trigonal Ge₄Si₅C₃ (P3m1, No. 156), neutral Ge-on-C antisite (site 2 of 3), 36-atom cell; DFT (r2SCAN); largest atomic shift in the host crystal 0.322 angstrom
Hf3TaSe8 (P-3m1), neutral Ta interstitial, 36-atom cell; r²SCAN+D3(BJ); largest atomic shift in the host crystal 0.156 angstrom
monoclinic ordered Y₃Ta₀.₅Nb₀.₅O₇ (C2/m, No. 12), neutral O vacancy defect (site 2 of 5), 44-atom cell; hybrid DFT (HSE06); largest atomic shift in the host crystal 0.463 angstrom
monoclinic ZrAuGe₂ (C2/m, No. 12), neutral native Au interstitial, 32-atom cell; DFT (r2SCAN); largest atomic shift in the host crystal 0.412 angstrom
MnHfAs2O8 (I-4m2), neutral O vacancy (3-fold site), 36-atom cell; DFT (r2SCAN) (remark: not the ground state); largest atomic shift in the host crystal 0.392 angstrom
MgPd2Zn (I4/mmm), neutral N interstitial, 32-atom cell; DFT (r2SCAN); largest atomic shift in the host crystal 0.394 angstrom
CsAlTe3 (P21/c), neutral Ar interstitial, 40-atom cell; DFT-PBEsol; largest atomic shift in the host crystal 1.008 angstrom
B1 YP, neutral native Y interstitial, 32-atom cell; DFT (r2SCAN); largest atomic shift in the host crystal 0.429 angstrom
SrScPt2Zn (I-4m2), neutral O interstitial, 25-atom cell; DFT (r2SCAN); largest atomic shift in the host crystal 0.227 angstrom
triclinic HfTa₄Nb₂C₇ (P-1, No. 2), neutral H interstitial defect, 28-atom cell; DFT (r2SCAN); largest atomic shift in the host crystal 0.159 angstrom
UV2O6 (P-31m), neutral Kr interstitial, 27-atom cell; DFT-PBEsol; largest atomic shift in the host crystal 2.130 angstrom
monoclinic ordered In₀.₅Al₀.₅Sb (Pm, No. 6), neutral native Al interstitial, 48-atom cell; DFT (r2SCAN); largest atomic shift in the host crystal 0.272 angstrom
orthorhombic PdSi₂P₃ (Imm2, No. 44), neutral native Si interstitial, 30-atom cell; DFT (r2SCAN); largest atomic shift in the host crystal 0.335 angstrom
Ca6Ag16N (Im-3m), neutral C interstitial, 46-atom cell; DFT (r2SCAN); largest atomic shift in the host crystal 0.648 angstrom
tetragonal La₂Pd₃Ga₄Sn (P-4m2, No. 115), neutral native Ga interstitial, 30-atom cell; DFT (r2SCAN); largest atomic shift in the host crystal 2.534 angstrom
trigonal SrRhO₆I (P312, No. 149), neutral F interstitial defect, 27-atom cell; DFT (r2SCAN); largest atomic shift in the host crystal 0.498 angstrom
tetragonal ordered Cd₀.₈Zn₀.₂Te (I-4, No. 82), neutral native Zn interstitial, 30-atom cell; DFT-PBEsol; largest atomic shift in the host crystal 0.103 angstrom
trigonal PtPbAsO₆ (P312, No. 149), neutral native As interstitial, 27-atom cell; DFT-PBEsol; largest atomic shift in the host crystal 0.561 angstrom
monoclinic AgRhF₄ (P2₁/c, No. 14), neutral native F interstitial, 24-atom cell; DFT (r2SCAN) (remark: doubtful: a label or description may not fit the structure that was computed); largest atomic shift in the host crystal 2.136 angstrom
In6ReO12 (R-3), neutral O interstitial, 38-atom cell; DFT (r2SCAN); largest atomic shift in the host crystal 0.570 angstrom
monoclinic Cs₂HgI₄ (P2₁, No. 4), neutral native Cs interstitial, 28-atom cell; DFT-PBEsol; largest atomic shift in the host crystal 2.109 angstrom
monoclinic Sr₂PbSnO₆ (P2₁/c, No. 14), neutral O vacancy defect (site 1 of 3), 40-atom cell; DFT (r2SCAN); largest atomic shift in the host crystal 0.337 angstrom
triclinic ordered Ga₂Ge₀.₅Si₀.₅O₅ (P-1, No. 2), neutral H interstitial defect, 32-atom cell; DFT (r2SCAN); largest atomic shift in the host crystal 0.216 angstrom
tetragonal Ti₆Ga₂N (P4/mmm, No. 123), neutral B interstitial defect, 36-atom cell; DFT (r2SCAN); largest atomic shift in the host crystal 0.100 angstrom